Calculated properties

Task: estimate the scalar-relativistic r²SCAN result for an isolated pair of neutral Ga and Au atoms (lowest electronic state found, spin-unrestricted).
Answer: net number of unpaired electrons at 0.35 Å 2, net number of unpaired electrons at 0.4 Å 2, net number of unpaired electrons at 0.45 Å 2, net number of unpaired electrons at 0.5 Å 2, net number of unpaired electrons at 0.6 Å 2 and net number of unpaired electrons at 0.7 Å 2

Task: estimate the HISS result for H_i in the interfacial region of Si4O5N2 on Si(001) (0.5 Å into the Si from interface 2, bonded to 1 N at charge +1, bonded to 1 Si at charge -1) (remark: one site in one model; shallow levels aren't counted; its depth differs with its charge).
Answer: charge state of lowest formation energy with E_F at the silicon valence band edge 1 e and stable charge state at the Si CBM -1 e

Task: estimate the DD-RSH-CAM result for interstitial P in HfZrO4 (P-1) (an ordered alloy) (remark: a lower state may be missing; this method missed its lab check).
Answer: (3+/1+) transition level above the valence band 4.41 eV, (3+/1+) transition level below the conduction band 2.11 eV, (1+/1−) transition level above the valence band 4.92 eV, (1+/1−) transition level below the conduction band 1.60 eV, (1−/3−) transition level above the valence band 5.22 eV and (1−/3−) transition level below the conduction band 1.30 eV

Q: What does ωB97X-D3(BJ) give for gaseous RhH(PF3)3⁻ (doublet, anion of: hydridotris(trifluorophosphine)rhodium)?
A: The q_Hirshfeld(Rh) is -0.12 e, the q_Hirshfeld(H) is -0.10 e, the Hirshfeld charge on each trifluorophosphine ligand is -0.26 e, the Hirshfeld spin density on Rh is 0.52, the Hirshfeld spin density on H is 0.09 and the Hirshfeld spin population on each trifluorophosphine ligand is 0.13.

Task: estimate the harmonic transition-state theory on rev-vdW-DF2 result for Ti(CH3)Cl2* → Ti(CH3)Cl* + Cl* on the Al-terminated Al3Ti(110) surface (remark: this method missed its lab check on barriers; no saddle was found on the path).
Answer: decadic logarithm of the forward rate coefficient in s⁻¹ at 200 °C 9.8, decadic logarithm of the forward rate coefficient in s⁻¹ at 300 °C 10.6, decadic logarithm of the forward rate coefficient in s⁻¹ at 400 °C 11.1 and common logarithm of the rate constant of the back reaction in s⁻¹ per site, at 300 °C and unit coverages 13.1

Task: estimate the r²SCAN molecular dynamics result for a struck C lattice atom in cubic SiC (silicon carbide) (F-43m) (one 29.7 eV recoil event along [-0.08 -1 -0.75] in a 184-atom cell at 0 K, 4-fold coordinated by Si, launched 33° from the vector to a bonded neighbour, initial line of flight passing 0.5 Å from the C atom 3.0 Å ahead).
Answer: PKA displacement at t = 2.58 fs 0.55 Å, PKA displacement at t = 3.63 fs 0.75 Å, PKA displacement at t = 4.73 fs 0.94 Å, PKA displacement at t = 7.28 fs 1.30 Å, PKA displacement at t = 10.84 fs 1.78 Å and PKA displacement at t = 16.28 fs 2.42 Å

Task: estimate the transition-state theory on HSE06-D3(BJ)//r²SCAN+rVV10 with a CCSD(T) cluster correction result for the etch step (*Ge)SiCl3 + Cl(g) → *Ge• + SiCl4(g) (Cl• breaking the last Si-Ge back bond, from the Si side; once the site has reacted with 2 Cl2; Ge in place of two of the site's Si neighbours) on mono-Cl-terminated Si(100)-(2×1) (one Cl bonded to each dimer atom) (cell area 1.18 nm²) (remark: this method missed its lab check on barriers; includes the strain of a crowded layer; semilocal DFT tends to lower or remove radicals' barriers).
Answer: log10 of the surface reaction rate constant in s⁻¹ at 25 °C, from the adsorbed state 2.8

Q: What does LAK on r²SCAN geometries give for an O atom (bonded to 2 In and 1 Zn at 1.93 to 2.08 Å) in amorphous oxide with a metal composition of In:Ga:Zn = 2:2:1 (pristine, quenched model 2) (remark: such values missed their lab check; a learned potential made the glass)?
A: The C_Q(¹⁷O) is 5.77 MHz.

Q: What does CCSD(T)//ωB97X-D3(BJ) give for the gas-phase dissociative ionization e⁻ + SiHFClBr → SiHFBr + Cl⁺ + 2 e⁻ (remark: not checked against measurements)?
A: The reaction threshold energy from thermochemistry at 0 K is 17.72 eV.

Task: estimate the transition-state theory on r²SCAN+rVV10 result for the reaction Sc-O + H2O → Sc-OH + H-O of one molecule with one Sc-O bond in vitreous Sc2O3 (one bond chosen for a low-lying TS, d(Sc–O) = 2.02 Å, ∠Sc–O–Sc = 98° and 123° from this bond, 6 O on the attacked Sc, 3 Sc on the leaving O) (remark: not checked against measurements; a learned potential made the glass; other bonds change too; the search is unsure in glasses with a metal; the attacked bond doesn't fully break; no tunnelling or back reaction).
Answer: log10(k/s⁻¹) at 400 °C, with the molecule already next to the bond 12.7, decadic logarithm of the rate in s⁻¹, normalised per bond, with the dissolved molecules in equilibrium with 1 bar of gas at 400 °C 5.4, log10(k/s⁻¹) at 900 °C, with the molecule already next to the bond 12.8 and decadic logarithm of the rate in s⁻¹, normalised per bond, with the dissolved molecules in equilibrium with 1 bar of gas at 900 °C 5.0

Q: What does B2GP-PLYP-D3(BJ)//ωB97X-D3(BJ) give for the electron-attachment-induced cleavage of vapor-phase BHBr2 into neutral BHBr and the atomic bromine anion (remark: not checked against measurements)?
A: The reaction threshold energy from thermochemistry at 0 K is 1.11 eV.

Task: estimate the HSE06 (partly with r²SCAN force constants) + T-matrix and Boltzmann transport result for aluminum-site arsenic (AsAl) in wurtzite aluminum nitride (P63mc) (q = +2, n_def = 1 × 10²⁰ cm⁻³, no scattering by free carriers) (remark: the same calculation in r2SCAN missed its lab check on dopants that give free carriers).
Answer: mean phonon-defect scattering rate at 2 THz (mass perturbation only) 0.44 ns⁻¹, mean phonon-defect scattering rate at 3 THz (mass perturbation only) 3.0 ns⁻¹, mean phonon-defect scattering rate at 4 THz (mass perturbation only) 15 ns⁻¹, mean phonon-defect scattering rate at 6 THz (mass perturbation only) 170 ns⁻¹, mean phonon-defect scattering rate at 8 THz (mass perturbation only) 60 ns⁻¹ and mean phonon-defect scattering rate at 12 THz (mass perturbation only) 56 ns⁻¹

Task: estimate the DFT (PBEsol) result for P21/c Hf0.5Zr0.5O2 with 12.5% of the cations replaced by Ga and 12.5% by Nb (zero stress, one Hf12Zr12Ga4Nb4O64 special quasirandom structure (SQS)) (remark: not checked against measurements).
Answer: mean optical dielectric constant 5.33

Task: estimate the scalar-relativistic PBE0 result for the B–Zr pair (neutral atoms, isolated) (pair energy minus the sum of the isolated-atom energies, lowest state found) (remark: not checked against measurements).
Answer: E_int at R = 0.125 Å 9353.5 eV, E_int at R = 0.15 Å 6751.5 eV, E_int at R = 0.2 Å 3929.0 eV, E_int at R = 0.25 Å 2549.5 eV, E_int at R = 0.3 Å 1736.1 eV and E_int at R = 0.35 Å 1200.4 eV

Task: estimate the DFT (r2SCAN) result for an extra O atom in amorphous Ru70Ta30 (in one cell, at the most stable site, with nearby atoms Ta 2.05, Ta 2.08, Ru 2.11, Ta 2.27, Ru 2.35 Å away) (remark: a learned potential made the glass).
Answer: O net atomic charge (Bader partitioning) -1.24 e, approximate partial molar volume of oxygen (per atom) 4.4 Å3 and maximum host-atom displacement (Ta atom) 0.71 Å

Task: estimate the r²SCAN with spin–orbit coupling result for cubic intermetallic Au3Cd (Pm-3m) (remark: not checked against measurements).
Answer: G/A (ballistic) across (001) 0.811 ×10¹⁵ S/m², G/A (ballistic) across (110) 0.853 ×10¹⁵ S/m², G/A (ballistic) across (111) 0.827 ×10¹⁵ S/m² and direction-averaged specific Sharvin conductance 0.830 ×10¹⁵ S/m²

Q: What does r²SCAN+rVV10 give for Hf0.5Zr0.5O2 (Pca2₁) doped with Te at 3.12% of the cation sublattice (stress-free, single Zr16Hf15TeO64 special quasirandom structure, collective polarization reversal through the Pbcm intermediate with oxygen crossing the cation planes) (remark: this method missed its lab check; real films switch at far lower fields)?
A: The intrinsic coercive field for forward switching, from the steepest slope of the energy path is 16.2 MV/cm and the intrinsic coercive field from max. dE/dP along the path, backward switching is 16.6 MV/cm.

Q: What does LDA on r²SCAN+rVV10 geometries give for a short-circuited Ta(111)/wurtzite Al0.67Sc0.33N(0001)/Ta(111) capacitor (8 cation planes thick, ordered alloy with zigzag chains of the rarer cation, bcc Ta strained to fit the film, single domain) (remark: the same calculation in HSE06 missed its lab check; the electrode is strained by up to 5.3%; an electrode reconstructed; an interface reacted)?
A: The Φ_n (P pointing away from the interface) is 0.79 eV, the E_C − E_F at the interface that the polarisation points towards is 0.34 eV, the Φ_p (P pointing away from the interface) is 1.81 eV and the hole barrier Φ_h at the interface with positive bound polarization charge is 2.26 eV.

Q: What does PBEsol ΔSCF on r²SCAN+rVV10 geometries give for a C atom (bonded to 3 H and C) of intact adsorbed EtSH on clean a-InGaZnO4 slab (adsorbate coverage of 0.86 per nm²) (remark: its lab check passed, but had no case like this; one small patch, and a learned potential made the glass; at best metastable, as a reacted form is lower)?
A: The carbon 1s ionisation energy referred to the adsorbate-free surface's vacuum level after calibration against a single measured line is 290.47 eV.

Q: What does r²SCAN on HSE06 geometries give for Mg on C's site in C (Fd-3m) (charge 0, spin 1, about C3v symmetry, nucleus: C with 3 C at 1.49 Å and 1 Mg at 1.83 Å, 3.02 Å from the atom with the most spin) (remark: in a test radical the isotropic part was over 25% off the all-electron value)?
A: The ¹³C isotropic hyperfine parameter a_iso is -2.89 MHz and the axial component b of the carbon-13 hyperfine tensor (A∥ = a + 2b) is 0.02 MHz.

Q: What does binary-encounter-Bethe (BEB) theory on Hartree-Fock orbitals with an ωB97M-V threshold give for gaseous AuF3 (name: gold trifluoride) (remark: not checked against measurements; Hartree-Fock's electronic state may differ from DFT's)?
A: The total ionisation cross section σ_ion for 15 eV electrons is 0.152 Å², the total ionisation cross section σ_ion for 20 eV electrons is 0.934 Å², the total ionisation cross section σ_ion for 30 eV electrons is 3.28 Å², the total ionisation cross section σ_ion for 50 eV electrons is 5.84 Å², the total ionisation cross section σ_ion for 70 eV electrons is 6.93 Å² and the total ionisation cross section σ_ion for 100 eV electrons is 7.45 Å².

Q: What does PBE0-D3(BJ) on r²SCAN+rVV10 geometries give for the reaction Si-O + HF → Si-F + H-O of one molecule with one Si-O bond in vitreous Si2N2O (arithmetic mean across 3 typical bonds) (remark: the same calculation in r2SCAN+rVV10 missed its lab check on reaction energies; a learned potential made the glass; at some sites the attacked bond doesn't fully break)?
A: The Δ_rE relative to the infinitely separated molecule and glass, negative if exoergic is 1.21 eV.

Task: estimate the rev-vdW-DF2 result for CH3CHC(O)CHCHCHC* dissociation to CH3CHC(O)CCHCHC* + H* at the (111) surface of iridium (remark: not checked against measurements).
Answer: energy change of the surface reaction, each species adsorbed on its own 0.22 eV

Task: estimate the DFT (r2SCAN) result for an O atom (bonded to 2 In and 2 Zn at 1.95 to 2.30 Å) in amorphous oxide with a metal composition of In:Ga:Zn = 3:1:2 (pristine, quenched model 3) (remark: such values missed their lab check; a learned potential made the glass; the sign means little, as η is near 1).
Answer: C_Q(¹⁷O) 2.54 MHz and asymmetry parameter of the nuclear quadrupole interaction 0.90